Simulation summary

Calculations on W in place of one Mo atom 4.0 Å below the stepped Mo(321) surface with rev-vdW-DF2 (remark: this method missed its lab check on pure metals) yield a substitution energy (W taken from solid W, Mo returned to solid Mo) of 0.01 eV.
Calculations on an aluminum–boron defect pair (Al_C–B_C) in diamond (C) (global-minimum configuration found for each charge state) with r2SCAN yield a transition level above valence band (0/-1) of 1.70 eV, a pressure coefficient of the transition level's height above the valence band (0/-1) of 4 meV/GPa and a pressure coefficient of the transition level's depth below the conduction band (0/-1) of 1 meV/GPa.